DFT results

| Compound | Space group | System | Functional | Remark | Result |
|---|---|---|---|---|---|
| SiC | P6_3mc | substitutional Ga on the Si site at the C core of the basal 30° Shockley partial dislocation, 4H polytype, Burgers vector 1/3⟨1-100⟩, line along ⟨11-20⟩, glide plane (0001), core structure: glide set, with its core atoms paired along the line, one defect per 12.3 Å of line | dielectric-dependent r2SCAN hybrid on r2SCAN geometries | the same calculation in r2SCAN missed its lab check in Si | dislocation binding energy of the defect with charge -1, positive if attractive 0.42 eV |
| Si dangling bond with two Si and one O back bonds near the interface of Si(001) with a HfO2/SiO2 stack | - | 0.5 Å into the Si from interface 4, the lower (001) face of Si against SiO2, total charge 0, reaction: Si-H + NH3 → Si-NH2 + H2 | HSE06 | one path at one site in one model; the molecule starts bonded to another atom; not checked against measurements | energy of the initial state with respect to a lone neutral passivated site and a free NH3 molecule -1.30 eV |
| In-Ga-Zn oxide (amorphous, 2:3:1 metal atomic ratio) | - | O atom (bonded to 2 In, 1 Ga and 1 Zn; 3.72 Å from the defect) at an O vacancy holding two H (charge +2; as one H on metal and a hydroxyl; the missing O was bonded to 2 In, 1 Ga and 1 Zn; nearest metals Ga at 1.8 Å, In at 2.2 Å, Zn at 2.5 Å, In at 2.5 Å and In at 3.6 Å) | HSE06 on r2SCAN geometries | such values missed their lab check; a learned potential made the glass | ¹⁷O quadrupole coupling constant (C_Q) 3.32 MHz |
| aqueous cleavage of the In-O bond of In(OH)2(H2O)-OGa(OH)2(H2O) (a cluster model of an oxide of In, Ga, Zn or Sn, such as IGZO or ITO) by HF with H3O⁺ | - | 3 extra explicit H2O, [preassociated etchant] = 1 M, via initial coordination of the entering group to the metal | ωB97M-V/C-PCM//B3LYP-D4 | this method missed its lab check; the metal has fewer neighbors than in many solids, so may react far more easily than its film; the metal may hold too few waters; ωB97M-V's barriers on metals are below measured ones; forms with a further bridge, which can be much lower, were left out | largest free energy barrier at 25 °C measured from the reactants or any preceding minimum 64.2 kJ mol⁻¹; log10(k_Eyring/s⁻¹) per bond at 25 °C with 1 mol/L pre-associated etchant 1.6 |
| interstitial O in a stack of monoclinic HfO2(010) sandwiched between W(110) electrodes | - | 1.6 angstrom from the electrode's outer atomic plane at interface no. 2, 9.4×10¹³ per square centimetre | PBEsol | one site in one model; not checked against measurements | formation energy with the electron reservoir at the electrode Fermi level and O2 molecules as the atomic reservoir -4.29 eV |
| rock-salt MgO | - | Zr_Mg, in the q = +2 charge state | r2SCAN + T-matrix | not checked against measurements; the defect's scattering is probably a little low; a weak resonance can come from the cell's size | resonant frequency of phonon–defect scattering 5.1 THz |
| Re(0001) whose terrace holds 1.0 O atoms per nm² | - | etch step *ReO + *O → ReO2(g) (the Re is an adatom, and takes O from the terrace), periodic surface cell, 1.05 nm² in area | transition-state theory on r2SCAN+rVV10 | not checked against measurements; the products lie above the transition state | base-10 logarithm of the rate constant over the barrier, in s⁻¹, at 25 °C 0.4; base-10 logarithm of the rate constant over the barrier, in s⁻¹, at 250 °C 5.5; base-10 logarithm of the rate constant over the barrier, in s⁻¹, at 600 °C 8.2 |
| low-density non-crystalline InGaZnO4 (mass density 4.75 g/cm³) | - | Zn atom (bonded to 4 O at 1.90 to 2.22 Å), defect-free, melt-quenched sample 5 | r2SCAN with semicore states | such values missed their lab check; a learned potential made the glass; the sign means little, as η is near 1 | ⁶⁷Zn NQCC (C_Q) 23.8 MHz |
| isolated neutral Si–Si diatomic system | - | energetically most favorable electronic state identified | scalar-relativistic r2SCAN | - | energy difference ΔE between the second-lowest and lowest electronic configurations found at a separation of 0.125 Å 0.98 eV; energy difference ΔE between the second-lowest and lowest electronic configurations found at a separation of 0.3 Å 0.78 eV; energy difference ΔE between the second-lowest and lowest electronic configurations found at a separation of 0.35 Å 0.11 eV; energy difference ΔE between the second-lowest and lowest electronic configurations found at a separation of 0.4 Å 0.13 eV; energy difference ΔE between the second-lowest and lowest electronic configurations found at a separation of 0.45 Å 0.04 eV; energy difference ΔE between the second-lowest and lowest electronic configurations found at a separation of 1.6 Å 0.63 eV |
| amorphous Al2SiO5 | - | - | DD-PBE0 on r2SCAN+rVV10 cells | a learned potential made the glass | calculated band gap including tail states 7.94 eV |
| the gas-phase dissociative electron attachment e⁻ + Cu(NMe2)2 → Cu(NMe2) + NMe2⁻ | - | - | r2SCAN-D4//ωB97X-D3(BJ) | not checked against measurements | thermodynamic threshold energy at 0 K 2.61 eV |
| fluorinated m-HfO2(-111) with 18.3 F/nm² | - | ligand transfer F* + BCl3 → Cl* + BFCl2, which hands Cl to a top Hf atom (originally bonded to 5 F and 3 O; already with 2 Cl in place of as many F; already 2.8 Å from its original site), periodic surface cell, 1.31 nm² in area | r2SCAN+rVV10 | this method missed its lab check on barriers; a higher saddle may lie on the way; other bonds change too; the saddle covers only a later part of the step; the starting surface has a lower form; the surface is metastable, as it has a lower form | transition state energy with respect to the separated reactants -0.59 eV |
| oxygen vacancy near the a-Al2O3/a-In3GaZn2O8 interface | - | 2-coordinated site (all Al) in amorphous Al2O3, 2.1 Å away from interface 2 | HISS | one site in one model; shallow levels aren't counted; a lower structure may be missing | charge state stable throughout the band gap of amorphous In3GaZn2O8 2 e |
| amorphous SiO2 surface bearing 4.1 OH groups per nm² | - | reaction O-H* + MoCl5 → O-MoCl4* + HCl at a full inhibitor layer of 1,3-diisopropylimidazol-2-ylidene (bound by IiPr + H* → C9H17N2*; 0.7 per nm²), 1.45 nm² surface unit cell, gas-phase pressure of 10 Pa | transition-state theory on optB88-vdW//r2SCAN+rVV10 | not checked against measurements; one patch of a glass that a learned potential made; the slab has a lower form; with estimated vibrations | Arrhenius desorption energy E_des of the gaseous product, T = 400 °C 0.51 eV; log10 k_des (k_des in s⁻¹) for the gaseous product at 400 °C 10.5 |
| the reaction AlFI2* → AlI2* + F* on Al/Co-terminated CoAl(110) | - | - | harmonic transition-state theory on r2SCAN+rVV10//rev-vdW-DF2 | the same calculation in rev-vdW-DF2 missed its lab check on barriers; the energy of spin polarization is rev-vdW-DF2's; the barrier may be too low, as DFT didn't follow the whole path; the slab's lower magnetic state isn't used | base-10 logarithm of the reactive sticking coefficient at 300 °C 0.0 |
| film of SiO2 on (001) Si0.75Ge0.25 fully strained to Si | - | O atom (bonded to 1 H at 1.00 Å and 2 Si at 1.82 to 1.83 Å; bonded to the added H; at the interface) at interstitial H (charge +1; 1.0 Å into the amorphous SiO2 from the interface) in a stack | PBEsol ΔSCF on HSE06 geometries | atoms' shifts narrowly missed their lab check; one small model of the interface; the alloy is an ordered stand-in | O 1s binding energy shift relative to the average inside the defect-free amorphous SiO2 1.42 eV; O 1s initial-state shift with respect to the average binding energy in the interior of the amorphous SiO2 without the defect 2.61 eV; O 1s CLS, screening part (ref. mean line inside defect-free a-SiO2) -1.19 eV |